Calculated properties

| Formula | Space group | Case | Theory | Remark | Result | lab value |
|---|---|---|---|---|---|---|
| D03 Fe3Co (110) | - | thickness t = 4.0 Å | EAM (force field) | - | specific surface energy 1.61 J m-2 | - |
| Nb4CoSi (101) | No. 124 | thickness t = 3.9 Å | r²SCAN | - | DOS within ~0.2 eV of E_F 0.981 states/eV per atom | - |
| fcc Ag (001) | - | thickness t = 8.0 Å | r²SCAN | - | workfunction 4.19 eV | work function = 4.64 eV (fcc, single crystal, (001) face) |
| cubic GaN | - | - | GGA-PBE | - | bulk modulus 170 GPa | GaN (wurtzite, P63mc): bulk modulus = 207 GPa (single crystal, X-ray diffraction) |
| Pb4SnSe5 | I4/mmm | (100) surface, 8.8 Å film | r²SCAN | - | E_vac − E_CBM 3.58 eV | - |
| Sn2Si2GeC3 | No. 42 | - | GGA-PBE | - | volume 15.7 Å³/atom | - |
| CdGeBr2Cl4 | - | two-dimensional crystal | GGA-PBE | doubtful | harmonic mean of the directional hole effective masses 4.925 mₑ | - |
| Mo3B2 (100) | No. 127 | thickness t = 6.0 Å | GGA-PBE | - | DOS within ~0.2 eV of E_F 0.503 states/eV per atom | - |
| Ge7Si5 | No. 8 | Bi dopant on a Ge site (site 4 of 7), 1/21 substitution | SCAN | - | calculated HOMO-LUMO gap 0.000 eV | - |
| BiSb3Se2Te4 | Cm | neutral Bi-on-Se antisite (6-fold site), 30-atom cell, from the pure elements | vdW-DF | doubtful: it includes the strain energy of another functional's geometry | ΔE_f 1.85 eV | - |
| MnP-type ZrTe (001) | - | thickness t = 10.6 Å | PET-OMat-S (machine-learned potential) | - | specific surface energy 0.88 J m-2 | - |
| defect chalcopyrite ZnGa2Se4 | - | - | GGA-PBE | - | electron effective mass 0.13 mₑ | - |
| Ti2AlN | No. 194 | neutral N-site vacancy, 32 atoms per supercell, pure elements as reference | SevenNet-0 (machine-learned potential) | - | ΔE_f 4.38 eV | - |
| C3Si5 | R3m | (11-20) surface, 6.4 Å film | WC | - | workfunction 4.68 eV | - |
| Zn2SeTe | R3m | neutral Se vacancy, 28-atom cell, from the pure elements | r²SCAN | - | ΔE_f 3.65 eV | - |
| Zn2CdS3 (100) | No. 36 | thickness t = 5.9 Å | GGA-PBEsol | - | E_vac − E_CBM 3.84 eV | - |